Relaxed structures from a DFT study of interstitial H near the interface of amorphous Al2O3 on SnO(001)

They can include metastable forms and reference structures, such as a clean host or a free molecule. Learned potentials proposed many of the starting structures, and made any amorphous part.

A periodic cell (Al50HO123Sn48, charge -1), relaxed in r2SCAN+rVV10:
222
Lattice="10.7281 0 0 0 10.7281 0 0 0 28.4067" pbc="T T T"
Sn 7.15 1.974 1.701
Sn 4.565 4.595 1.699
Sn 9.993 4.772 1.681
Sn 7.189 7.383 1.678
Sn 9.766 10.157 1.7
Sn 1.817 2.037 1.754
Sn 1.853 7.451 1.883
Sn 4.349 9.968 1.9
O 8.599 3.404 2.723
O 5.731 0.564 2.843
O 5.943 5.929 2.812
O 3.251 6.008 2.805
O 8.626 6.093 2.819
O 0.398 8.838 2.847
O 0.376 0.778 2.877
O 0.547 3.459 2.935
O 5.76 8.607 2.885
O 8.45 8.776 2.869
O 3.038 0.643 2.985
O 8.402 0.74 2.977
O 5.914 3.247 2.953
O 3.237 3.318 2.954
O 0.586 6.148 2.953
O 3.075 8.661 3.178
Sn 9.83 2.106 4.024
Sn 7.286 4.67 3.972
Sn 9.841 7.449 4.022
Sn 7.119 10.045 4.05
Sn 4.508 1.964 4.09
Sn 1.906 4.708 4.069
Sn 4.558 7.245 4.08
Sn 1.669 10.12 4.128
Sn 7.202 1.932 6.546
Sn 9.973 4.697 6.533
Sn 7.239 7.311 6.55
Sn 1.849 1.953 6.558
Sn 4.606 4.54 6.551
Sn 1.879 7.326 6.556
Sn 4.468 9.904 6.563
Sn 9.828 10.055 6.562
O 5.814 0.52 7.617
O 8.614 3.337 7.604
O 3.271 5.904 7.614
O 0.468 8.716 7.638
O 3.121 0.535 7.668
O 0.445 0.672 7.682
O 3.25 3.216 7.711
O 0.562 3.353 7.698
O 5.964 5.884 7.652
O 0.595 6.034 7.724
O 8.642 6.028 7.675
O 5.833 8.571 7.706
O 8.516 8.702 7.72
O 8.487 0.659 7.754
O 5.929 3.202 7.772
O 3.161 8.579 7.806
Sn 9.89 2.01 8.834
Sn 1.925 4.632 8.844
Sn 7.298 4.613 8.834
Sn 9.925 7.36 8.849
Sn 4.536 1.856 8.86
Sn 4.564 7.205 8.854
Sn 1.796 9.989 8.86
Sn 7.152 9.983 8.861
Sn 1.923 1.841 11.313
Sn 4.688 4.461 11.349
Sn 10.02 4.619 11.28
Sn 9.868 10.031 11.316
Sn 7.193 1.893 11.368
Sn 2.099 7.212 11.44
Sn 7.149 7.235 11.369
Sn 4.51 9.776 11.5
O 3.239 5.655 12.301
O 6.112 5.681 12.323
O 0.457 0.645 12.417
O 0.627 3.297 12.425
O 8.655 3.316 12.381
O 8.707 6.012 12.386
O 3.128 0.405 12.509
O 5.836 0.447 12.482
O 8.51 0.621 12.493
O 3.329 3.025 12.49
O 0.643 5.996 12.494
O 0.502 8.693 12.451
O 8.601 8.664 12.526
O 5.975 3.085 12.693
O 5.941 8.519 12.656
O 3.161 8.478 12.882
Sn 9.965 7.313 13.379
Sn 2.063 4.473 13.55
Sn 9.928 1.995 13.611
Sn 7.304 4.569 13.637
Sn 4.561 1.744 13.748
Sn 1.752 10.004 13.73
Sn 7.236 9.973 13.708
Sn 4.612 7.815 14.344
H 4.817 9.623 14.751
O 10.421 4.55 15.604
Al 10.345 6.505 15.865
O 1.447 6.228 16.08
O 3.046 8.692 16.446
Al 1.327 4.487 16.475
O 0.058 8.172 16.703
O 8.894 6.037 16.924
Al 1.804 7.662 16.989
O 2.533 3.454 17.058
Al 9.477 4.359 17.08
O 8.831 0.022 17.327
O 0.512 1.556 17.335
O 8.579 2.945 17.578
Al 9.819 9.273 17.649
Al 3.824 9.749 17.561
O 5.745 4.004 17.69
Al 2.135 1.966 17.815
O 3.339 0.661 17.892
Al 9.639 1.499 17.887
O 0.228 4.654 18.045
O 8.261 8.513 17.984
O 5.599 9.366 17.986
Al 7.278 10.182 18.179
Al 6.91 2.946 18.375
Al 8.312 6.817 18.388
O 4.322 6.643 18.511
O 6.65 1.203 18.704
O 1.676 7.053 18.682
O 6.713 6.605 18.937
Al 5.684 5.112 19.031
Al 5.483 7.869 18.987
O 2.995 9.276 19.092
O 10.654 9.405 19.228
Al 0.44 5.85 19.361
O 9.517 1.218 19.613
O 9.407 6.152 19.601
O 2.155 1.899 19.687
Al 3.175 6.118 19.704
Al 2.968 0.234 19.812
O 7.038 4.045 19.813
Al 1.52 8.54 19.941
O 7.617 10.084 19.975
O 1.834 4.968 20.205
Al 6.376 0.749 20.47
O 4.514 5.108 20.453
Al 9.476 10.054 20.457
O 4.512 0.542 20.659
O 5.622 8.362 20.719
Al 2.044 3.262 20.814
O 0.484 7.245 20.801
Al 9.926 2.001 21.083
O 2.937 7.314 21.051
O 1.844 9.958 21.098
O 8.882 8.443 21.319
O 6.188 2.263 21.434
Al 9.369 6.657 21.372
Al 7.168 8.972 21.542
O 0.521 3.02 21.613
Al 7.193 3.854 21.58
O 10.006 0.375 21.841
O 3.504 3.127 21.82
O 8.793 3.119 21.849
O 7.813 5.775 21.909
Al 4.399 7.881 21.926
Al 4.567 1.751 21.976
Al 1.427 6.396 22.094
O 6.807 10.649 22.116
Al 4.284 4.803 22.241
O 10.525 5.553 22.372
O 4.932 6.455 22.753
Al 2.042 9.447 22.758
Al 10.055 3.873 22.947
O 2.572 5.251 22.917
O 5.964 4.286 23.024
O 3.803 9.177 22.981
O 6.854 8.203 23.109
Al 6.678 6.309 23.158
O 1.437 7.814 23.252
Al 10.455 0.542 23.551
Al 7.342 0.57 23.628
O 4.335 1.036 23.569
O 10.444 2.26 23.949
O 1.312 10.579 23.862
O 7.243 2.228 24.137
O 8.906 10.639 24.142
O 9.065 4.362 24.366
Al 4.617 9.936 24.374
Al 2.603 4.786 24.648
Al 5.815 3.314 24.686
O 3.946 3.634 24.66
O 6.368 10.358 24.834
O 7.101 6.585 24.863
Al 6.886 8.398 24.916
Al 1.396 7.412 24.962
Al 3.685 1.788 25.11
O 1.022 4.257 25.222
O 5.089 8.361 25.265
Al 8.339 2.94 25.445
O 2.838 6.398 25.427
O 10.621 6.681 25.485
Al 0.437 2.499 25.599
O 2.048 1.795 25.718
Al 10.037 4.986 25.726
O 3.556 10.572 25.655
O 1.38 8.873 25.845
Al 1.639 10.687 25.844
O 5.247 1.995 25.898
O 6.932 3.981 25.916
Al 9.052 10.555 25.932
O 10.647 0.549 26.002
O 8.424 8.818 26.043
Al 4.272 7.166 26.312
Al 6.276 0.703 26.434
O 7.979 1.147 26.428
Al 7.016 5.665 26.366
O 9.802 3.279 26.473
Al 9.543 7.508 26.701
O 8.721 5.929 26.879
O 5.494 6.175 27.002
O 3.385 8.2 27.446
Al 3.845 9.953 27.427
Al 1.557 8.642 27.645
O 5.495 10.455 27.591
O 2.091 10.366 27.718
O 10.63 8.107 27.912

A periodic cell (Al50HO123Sn48, charge +1), relaxed in r2SCAN+rVV10:
222
Lattice="10.7281 0 0 0 10.7281 0 0 0 28.4067" pbc="T T T"
Sn 9.959 4.763 1.639
Sn 7.147 7.423 1.641
Sn 7.092 2.01 1.664
Sn 1.761 2.061 1.715
Sn 4.527 4.674 1.667
Sn 9.71 10.144 1.659
Sn 1.823 7.474 1.868
Sn 4.293 10.044 1.886
O 8.554 3.403 2.696
O 5.663 0.642 2.846
O 0.313 0.766 2.828
O 5.91 6.009 2.814
O 3.226 6.07 2.822
O 8.596 6.09 2.765
O 5.714 8.685 2.842
O 0.347 8.827 2.829
O 8.337 0.74 2.924
O 5.869 3.323 2.911
O 0.498 3.448 2.929
O 3.188 3.382 2.892
O 0.56 6.139 2.913
O 8.403 8.775 2.87
O 2.975 0.709 2.988
O 3.029 8.728 3.154
Sn 7.255 4.707 3.928
Sn 4.451 2.044 4.049
Sn 9.774 2.098 3.976
Sn 1.863 4.727 4.032
Sn 9.799 7.439 3.98
Sn 7.064 10.078 4.013
Sn 4.529 7.319 4.052
Sn 1.605 10.149 4.09
Sn 1.781 1.986 6.5
Sn 7.144 1.975 6.494
Sn 4.562 4.654 6.495
Sn 9.923 4.662 6.484
Sn 1.813 7.349 6.494
Sn 7.18 7.342 6.49
Sn 4.397 10.022 6.5
Sn 9.754 10.024 6.496
O 0.373 0.637 7.617
O 5.733 0.627 7.626
O 3.198 3.318 7.616
O 8.565 3.313 7.602
O 3.225 6 7.619
O 8.587 5.997 7.616
O 0.392 8.684 7.611
O 5.764 8.678 7.611
O 3.05 0.638 7.688
O 8.412 0.636 7.693
O 0.509 3.32 7.704
O 5.882 3.312 7.707
O 0.548 6.003 7.678
O 5.909 5.996 7.681
O 3.085 8.68 7.71
O 8.447 8.675 7.708
Sn 4.467 1.972 8.789
Sn 9.828 1.969 8.78
Sn 1.881 4.657 8.78
Sn 7.251 4.652 8.781
Sn 4.5 7.334 8.781
Sn 9.862 7.331 8.783
Sn 1.715 10.018 8.784
Sn 7.079 10.015 8.791
Sn 1.814 1.872 11.23
Sn 9.95 4.489 11.232
Sn 4.64 4.597 11.244
Sn 1.885 7.266 11.209
Sn 7.161 1.916 11.313
Sn 7.164 7.301 11.267
Sn 4.42 10.017 11.284
Sn 9.752 9.976 11.259
O 3.263 3.24 12.272
O 8.631 5.896 12.335
O 0.397 8.563 12.346
O 0.376 0.524 12.366
O 8.609 3.216 12.423
O 0.6 5.888 12.398
O 3.287 5.946 12.363
O 3.096 8.623 12.443
O 5.784 8.669 12.398
O 8.409 0.52 12.482
O 3.049 0.584 12.497
O 5.742 0.614 12.461
O 0.564 3.191 12.461
O 5.927 3.31 12.514
O 5.952 5.998 12.514
O 8.468 8.554 12.561
Sn 9.903 7.205 13.335
Sn 1.973 4.517 13.489
Sn 4.514 7.294 13.534
Sn 9.88 1.887 13.622
Sn 4.464 1.959 13.635
Sn 7.29 4.591 13.621
Sn 1.716 9.962 13.568
Sn 7.076 9.979 13.626
O 10.49 4.574 15.613
H 3.763 8.201 15.803
Al 10.397 6.521 15.856
O 1.515 6.268 16.077
Al 1.368 4.531 16.54
O 3.215 8.66 16.479
O 0.128 8.227 16.669
O 8.95 6.062 16.914
O 2.606 3.522 17.048
Al 1.826 7.68 17.029
Al 9.527 4.377 17.087
O 8.898 0.035 17.32
O 3.521 0.776 17.282
O 0.604 1.587 17.286
O 8.66 2.942 17.568
Al 3.939 9.911 17.599
Al 2.285 1.938 17.657
O 5.85 3.998 17.703
Al 9.863 9.285 17.659
Al 9.744 1.505 17.875
O 8.301 8.521 17.975
O 5.654 9.408 18.006
O 0.271 4.7 18.053
Al 7.348 10.212 18.195
Al 7.004 2.918 18.381
Al 8.355 6.826 18.387
O 4.268 6.849 18.465
O 6.703 1.194 18.72
O 1.674 7.123 18.692
O 6.738 6.587 18.894
Al 5.554 7.884 18.981
O 2.856 9.531 18.97
Al 5.83 5.046 19.082
O 10.677 9.391 19.249
Al 0.483 5.869 19.395
O 9.592 1.212 19.595
O 2.31 1.84 19.571
O 9.442 6.166 19.603
Al 3.253 6.166 19.685
O 7.144 4.012 19.834
Al 1.524 8.552 19.952
O 7.677 10.083 19.985
Al 2.91 0.217 20.073
O 1.928 4.983 20.14
O 4.598 5.165 20.402
Al 6.427 0.734 20.492
Al 9.51 10.044 20.481
O 4.539 0.524 20.694
Al 2.128 3.252 20.695
O 5.678 8.376 20.71
O 0.53 7.231 20.82
O 2.99 7.381 21.009
Al 9.993 1.989 21.071
O 1.868 9.92 21.169
O 8.925 8.43 21.335
O 6.246 2.254 21.43
Al 9.4 6.641 21.389
O 0.616 2.998 21.504
Al 7.267 3.833 21.617
Al 7.217 8.966 21.565
O 3.575 3.141 21.73
O 10.066 0.366 21.839
O 8.87 3.1 21.855
O 7.854 5.761 21.916
Al 4.457 7.894 21.925
Al 4.631 1.773 21.995
Al 1.462 6.381 22.118
O 6.849 10.642 22.124
Al 4.335 4.809 22.21
O 10.574 5.521 22.357
O 4.975 6.452 22.724
Al 2.084 9.402 22.835
O 2.633 5.248 22.893
Al 10.116 3.854 22.96
O 5.999 4.278 23.01
O 3.849 9.173 22.993
O 6.88 8.192 23.115
Al 6.712 6.298 23.165
O 1.478 7.778 23.278
Al 10.5 0.54 23.562
Al 7.373 0.571 23.641
O 4.37 1.046 23.57
O 10.548 2.266 23.903
O 1.356 10.572 23.877
O 7.275 2.233 24.133
O 8.941 10.65 24.135
O 9.099 4.344 24.359
Al 4.658 9.928 24.395
O 3.984 3.623 24.643
Al 2.649 4.781 24.636
Al 5.845 3.308 24.695
O 6.402 10.355 24.841
O 7.128 6.574 24.867
Al 6.918 8.389 24.928
Al 1.432 7.388 24.997
Al 3.72 1.782 25.12
O 1.056 4.266 25.189
O 5.122 8.353 25.274
O 2.881 6.384 25.434
Al 8.36 2.934 25.464
O 10.645 6.675 25.49
Al 0.485 2.507 25.582
O 2.086 1.799 25.73
Al 10.063 4.981 25.722
O 3.59 10.574 25.659
O 1.418 8.868 25.845
O 5.282 1.992 25.905
O 6.96 3.979 25.921
Al 9.083 10.554 25.929
Al 1.671 10.69 25.855
O 10.676 0.557 25.97
O 8.453 8.816 26.036
Al 4.305 7.165 26.332
O 8.011 1.15 26.425
Al 7.043 5.661 26.377
Al 6.308 0.699 26.45
O 9.845 3.271 26.459
Al 9.566 7.505 26.702
O 8.749 5.922 26.882
O 5.529 6.177 27.02
Al 3.871 9.959 27.439
O 3.412 8.204 27.459
Al 1.581 8.647 27.649
O 5.528 10.442 27.598
O 2.109 10.372 27.712
O 10.648 8.118 27.907

A periodic cell (Al50HO123Sn48, charge +1), relaxed in r2SCAN+rVV10:
222
Lattice="10.7281 0 0 0 10.7281 0 0 0 28.4067" pbc="T T T"
Sn 9.943 4.712 1.645
Sn 7.145 7.357 1.65
Sn 7.083 1.947 1.677
Sn 1.749 2.006 1.715
Sn 4.522 4.595 1.671
Sn 9.697 10.103 1.662
Sn 1.82 7.414 1.843
Sn 4.293 9.971 1.884
O 8.541 3.351 2.703
O 0.303 0.719 2.835
O 5.906 5.932 2.808
O 3.22 5.997 2.806
O 8.589 6.039 2.784
O 5.71 8.608 2.844
O 0.346 8.78 2.804
O 5.658 0.566 2.85
O 8.328 0.689 2.945
O 5.855 3.247 2.927
O 3.178 3.31 2.899
O 0.484 3.402 2.926
O 0.556 6.093 2.905
O 8.401 8.724 2.866
O 2.966 0.636 2.973
O 3.027 8.655 3.144
Sn 7.243 4.643 3.94
Sn 9.766 2.048 3.986
Sn 1.855 4.673 4.028
Sn 4.518 7.242 4.047
Sn 9.804 7.393 3.977
Sn 7.058 10.012 4.021
Sn 4.437 1.966 4.055
Sn 1.599 10.083 4.08
Sn 1.768 1.904 6.508
Sn 7.128 1.893 6.501
Sn 4.549 4.548 6.503
Sn 9.913 4.603 6.492
Sn 1.812 7.268 6.502
Sn 7.177 7.262 6.497
Sn 4.388 9.915 6.509
Sn 9.748 9.963 6.503
O 5.722 0.523 7.62
O 0.361 0.575 7.634
O 3.183 3.214 7.637
O 8.549 3.252 7.596
O 3.218 5.896 7.619
O 8.582 5.936 7.635
O 0.39 8.621 7.604
O 5.76 8.574 7.627
O 3.036 0.533 7.679
O 8.399 0.574 7.705
O 5.865 3.208 7.727
O 0.494 3.257 7.701
O 0.543 5.94 7.689
O 5.905 5.891 7.665
O 3.084 8.575 7.737
O 8.445 8.613 7.707
Sn 4.453 1.861 8.8
Sn 9.813 1.908 8.785
Sn 1.87 4.574 8.79
Sn 7.238 4.569 8.786
Sn 4.498 7.224 8.79
Sn 9.86 7.271 8.79
Sn 1.707 9.933 8.795
Sn 7.071 9.933 8.798
Sn 9.942 4.427 11.225
Sn 1.911 7.162 11.249
Sn 1.798 1.762 11.257
Sn 7.134 1.813 11.316
Sn 4.621 4.459 11.263
Sn 7.137 7.201 11.253
Sn 4.404 9.845 11.329
Sn 9.752 9.921 11.259
O 3.241 3.092 12.338
O 8.624 5.841 12.323
O 0.402 8.508 12.338
O 0.359 0.463 12.403
O 8.585 3.158 12.395
O 0.595 5.826 12.419
O 3.271 5.788 12.377
O 5.955 5.83 12.446
O 5.788 8.523 12.444
O 3.032 0.434 12.504
O 5.723 0.468 12.457
O 8.392 0.463 12.492
O 0.542 3.132 12.455
O 8.471 8.505 12.521
O 5.898 3.153 12.561
O 3.096 8.472 12.552
Sn 9.886 7.154 13.31
Sn 1.952 4.419 13.502
Sn 4.456 1.804 13.643
Sn 9.849 1.828 13.62
Sn 7.276 4.5 13.604
Sn 4.525 7.124 13.634
Sn 1.704 9.848 13.605
Sn 7.079 9.868 13.627
O 10.444 4.563 15.594
Al 10.336 6.51 15.823
O 1.445 6.284 16.021
Al 1.349 4.545 16.479
O 0.035 8.223 16.64
O 3.22 8.589 16.574
O 8.903 6.055 16.905
Al 1.759 7.748 16.909
O 2.603 3.572 17.061
Al 9.516 4.382 17.08
O 8.893 0.062 17.335
O 0.6 1.648 17.282
O 8.657 2.951 17.573
H 3.953 7.384 17.559
Al 3.876 9.836 17.6
O 5.862 4.023 17.732
Al 9.829 9.295 17.657
O 3.432 0.757 17.782
Al 2.23 2.046 17.77
Al 9.75 1.527 17.886
O 0.261 4.726 18.028
O 8.265 8.542 18
O 5.666 9.453 18.003
Al 7.343 10.266 18.204
Al 7.025 2.933 18.384
Al 8.348 6.84 18.374
O 4.306 6.967 18.396
O 1.723 7.117 18.617
O 6.707 1.23 18.726
O 6.724 6.604 18.902
Al 5.664 7.99 19.021
Al 5.901 5.031 19.13
O 2.987 9.416 19.086
O 10.695 9.431 19.211
Al 0.484 5.918 19.348
O 9.632 1.259 19.611
O 2.221 1.962 19.644
Al 3.196 6.229 19.638
O 9.443 6.207 19.589
Al 2.985 0.314 19.869
O 7.187 4.024 19.855
Al 1.566 8.615 19.939
O 7.697 10.138 19.992
O 1.913 5.035 20.137
O 4.592 5.291 20.323
Al 6.426 0.787 20.503
Al 9.552 10.104 20.472
O 4.552 0.612 20.665
O 5.713 8.434 20.726
Al 2.11 3.339 20.765
O 0.553 7.282 20.761
O 3.008 7.422 20.978
Al 10.021 2.039 21.098
O 1.866 10.03 21.109
O 8.957 8.485 21.328
O 6.252 2.31 21.445
Al 9.409 6.693 21.374
O 0.615 3.078 21.596
Al 7.258 9.035 21.583
O 3.614 3.243 21.71
Al 7.286 3.866 21.651
O 10.066 0.416 21.856
O 8.887 3.151 21.861
O 7.86 5.818 21.9
Al 4.45 7.97 21.909
Al 4.619 1.834 21.98
Al 1.464 6.458 22.09
O 6.847 10.698 22.129
Al 4.347 4.899 22.183
O 10.579 5.602 22.351
O 4.991 6.528 22.69
Al 2.082 9.517 22.769
O 2.639 5.322 22.861
Al 10.136 3.918 22.964
O 6.002 4.356 22.999
O 3.846 9.249 22.965
O 6.916 8.251 23.12
Al 6.727 6.362 23.157
O 1.483 7.872 23.229
Al 7.365 0.631 23.646
Al 10.487 0.585 23.585
O 4.351 1.115 23.557
O 10.495 2.311 23.929
O 1.359 10.644 23.866
O 7.266 2.301 24.118
O 8.924 10.69 24.139
O 9.09 4.417 24.341
Al 4.645 9.99 24.384
O 3.976 3.688 24.632
Al 2.642 4.847 24.606
Al 5.836 3.373 24.692
O 6.386 10.419 24.839
O 7.118 6.632 24.864
Al 1.423 7.467 24.948
Al 6.914 8.448 24.928
Al 3.709 1.845 25.113
O 1.043 4.323 25.135
O 5.112 8.41 25.25
Al 8.365 2.998 25.442
O 2.868 6.452 25.393
O 10.641 6.743 25.459
Al 0.476 2.568 25.579
O 2.076 1.861 25.73
Al 10.055 5.052 25.701
O 3.583 10.636 25.652
Al 1.668 0.018 25.846
O 1.407 8.929 25.824
O 5.273 2.057 25.896
O 6.961 4.037 25.911
Al 9.07 10.609 25.934
O 10.668 0.603 25.962
O 8.441 8.873 26.042
Al 4.293 7.217 26.304
Al 6.297 0.766 26.449
O 8.002 1.214 26.413
O 9.843 3.346 26.449
Al 7.038 5.718 26.373
Al 9.567 7.563 26.688
O 8.75 5.982 26.863
O 5.511 6.225 26.997
O 3.402 8.252 27.431
Al 3.865 10.007 27.434
Al 1.581 8.689 27.623
O 5.516 10.505 27.593
O 2.104 10.415 27.706
O 10.655 8.16 27.894

A periodic cell (Al50HO123Sn48, charge +1), relaxed in r2SCAN+rVV10:
222
Lattice="10.7281 0 0 0 10.7281 0 0 0 28.4067" pbc="T T T"
Sn 1.768 1.996 1.719
Sn 7.101 1.959 1.679
Sn 4.542 4.602 1.681
Sn 9.963 4.72 1.65
Sn 7.158 7.372 1.656
Sn 9.717 10.098 1.662
Sn 1.839 7.404 1.848
Sn 4.311 9.969 1.875
O 8.562 3.367 2.722
O 5.923 5.945 2.824
O 3.241 5.986 2.839
O 8.607 6.053 2.794
O 0.362 8.775 2.816
O 5.672 0.578 2.856
O 0.319 0.714 2.85
O 3.197 3.304 2.91
O 5.876 3.26 2.949
O 0.505 3.397 2.938
O 0.573 6.088 2.934
O 5.729 8.62 2.874
O 8.417 8.738 2.891
O 2.981 0.632 2.994
O 8.342 0.705 2.958
O 3.038 8.646 3.17
Sn 7.263 4.657 3.945
Sn 9.784 2.051 3.988
Sn 1.874 4.666 4.036
Sn 9.821 7.399 3.984
Sn 7.071 10.028 4.026
Sn 4.455 1.966 4.057
Sn 4.532 7.25 4.06
Sn 1.616 10.077 4.086
Sn 1.78 1.917 6.526
Sn 7.144 1.925 6.521
Sn 4.566 4.573 6.52
Sn 9.929 4.62 6.511
Sn 1.822 7.281 6.52
Sn 7.184 7.295 6.514
Sn 4.394 9.937 6.525
Sn 9.752 9.984 6.521
O 5.727 0.556 7.64
O 8.568 3.282 7.638
O 0.392 8.634 7.63
O 0.368 0.588 7.665
O 3.046 0.551 7.721
O 8.404 0.603 7.742
O 3.201 3.231 7.665
O 0.514 3.272 7.734
O 3.232 5.912 7.653
O 5.918 5.925 7.697
O 0.557 5.956 7.727
O 8.596 5.964 7.657
O 5.763 8.608 7.659
O 5.884 3.239 7.766
O 3.085 8.592 7.767
O 8.447 8.641 7.751
Sn 4.467 1.884 8.813
Sn 9.827 1.929 8.811
Sn 1.886 4.59 8.811
Sn 7.255 4.605 8.807
Sn 4.506 7.25 8.814
Sn 9.867 7.292 8.805
Sn 1.709 9.95 8.814
Sn 7.073 9.967 8.82
Sn 1.792 1.776 11.29
Sn 4.628 4.431 11.276
Sn 9.951 4.453 11.258
Sn 1.828 7.221 11.265
Sn 7.216 7.241 11.29
Sn 9.749 9.963 11.301
Sn 7.161 1.868 11.363
Sn 4.399 9.968 11.369
O 3.26 3.109 12.344
O 0.349 0.505 12.427
O 3.306 5.819 12.404
O 0.604 5.854 12.445
O 8.631 5.88 12.358
O 0.387 8.536 12.37
O 5.73 0.541 12.497
O 8.395 0.504 12.545
O 0.553 3.155 12.482
O 8.603 3.2 12.458
O 5.964 5.935 12.532
O 5.747 8.594 12.525
O 3.028 0.453 12.579
O 5.919 3.234 12.609
O 3.074 8.465 12.643
O 8.451 8.539 12.595
Sn 4.513 7.175 13.37
Sn 9.893 7.183 13.389
Sn 1.938 4.433 13.554
Sn 4.458 1.867 13.707
Sn 9.872 1.868 13.682
Sn 7.31 4.534 13.681
Sn 1.67 9.905 13.715
Sn 7.099 9.945 13.704
H 4.587 7.041 15.06
O 10.5 4.577 15.61
Al 10.425 6.536 15.906
O 1.537 6.264 16.048
O 3.116 8.797 16.372
Al 1.379 4.545 16.56
O 0.126 8.211 16.646
O 8.95 6.068 16.904
O 2.611 3.488 17.001
Al 1.91 7.728 16.952
Al 9.533 4.39 17.092
O 8.896 0.052 17.28
O 0.566 1.642 17.269
O 8.635 2.972 17.542
O 5.825 4.05 17.639
Al 9.879 9.299 17.627
Al 3.877 9.797 17.556
O 3.401 0.714 17.844
Al 2.197 2.009 17.788
Al 9.704 1.529 17.859
O 8.317 8.543 17.939
O 0.284 4.718 18.046
O 5.657 9.408 17.95
Al 7.338 10.221 18.164
Al 6.967 2.978 18.355
Al 8.358 6.855 18.375
O 4.353 6.707 18.457
O 1.719 7.11 18.636
O 6.708 1.236 18.672
O 6.752 6.642 18.892
Al 5.748 5.14 19.004
Al 5.529 7.91 18.96
O 3.035 9.329 19.059
O 10.707 9.437 19.198
Al 0.495 5.923 19.372
O 9.587 1.256 19.578
O 2.202 1.947 19.646
O 9.452 6.19 19.579
Al 3.237 6.165 19.678
Al 3.009 0.28 19.804
O 7.092 4.081 19.781
Al 1.581 8.58 19.921
O 7.679 10.121 19.948
O 1.896 5.013 20.163
Al 6.426 0.785 20.449
O 4.576 5.16 20.412
Al 9.531 10.084 20.441
O 4.559 0.587 20.628
O 5.673 8.405 20.687
Al 2.092 3.309 20.787
O 0.539 7.283 20.768
O 2.988 7.371 21.01
Al 9.976 2.04 21.058
O 1.892 10.007 21.069
O 8.931 8.476 21.295
O 6.238 2.304 21.4
Al 9.399 6.689 21.359
Al 7.217 9.01 21.525
O 0.569 3.065 21.579
Al 7.24 3.893 21.559
O 10.051 0.413 21.814
O 3.558 3.175 21.777
O 8.841 3.16 21.816
Al 4.617 1.798 21.949
O 7.848 5.814 21.881
Al 4.449 7.929 21.899
Al 1.47 6.442 22.077
O 6.851 10.688 22.088
Al 4.332 4.847 22.211
O 10.568 5.595 22.34
O 4.972 6.498 22.72
Al 2.086 9.498 22.734
Al 10.098 3.913 22.922
O 2.616 5.294 22.881
O 6.006 4.328 22.995
O 3.846 9.223 22.95
Al 6.715 6.345 23.138
O 6.891 8.242 23.087
O 1.478 7.862 23.22
Al 10.488 0.585 23.528
O 4.378 1.082 23.54
Al 7.375 0.613 23.606
O 1.351 10.629 23.832
O 10.481 2.304 23.917
O 7.28 2.272 24.114
O 8.938 10.682 24.115
O 9.1 4.409 24.335
Al 4.657 9.981 24.344
O 3.986 3.679 24.627
Al 2.642 4.83 24.616
Al 5.853 3.356 24.664
O 7.13 6.627 24.844
O 6.403 10.4 24.815
Al 1.433 7.454 24.93
Al 6.921 8.44 24.896
Al 3.72 1.838 25.077
O 1.057 4.306 25.182
O 5.122 8.408 25.252
Al 8.374 2.988 25.42
O 2.876 6.442 25.397
O 10.658 6.728 25.462
Al 0.474 2.549 25.565
O 3.585 10.613 25.617
O 2.084 1.842 25.689
Al 10.073 5.033 25.694
Al 1.668 0.011 25.799
O 1.407 8.922 25.805
O 5.279 2.038 25.874
O 6.967 4.025 25.896
Al 9.082 10.602 25.904
O 10.678 0.596 25.97
O 8.46 8.863 26.027
Al 7.051 5.709 26.348
Al 4.307 7.204 26.291
Al 6.304 0.745 26.418
O 8.008 1.187 26.416
O 9.84 3.327 26.445
Al 9.582 7.554 26.676
O 8.757 5.977 26.863
O 5.532 6.224 26.998
O 3.406 8.24 27.425
Al 3.871 9.994 27.366
Al 1.588 8.693 27.589
O 5.507 10.513 27.588
O 2.124 10.41 27.689
O 10.673 8.146 27.899
